r2SCAN meta-GGA predicts that Au3 Cu1 Sb8 (C2/m) has a volume of 26 Å³ per atom.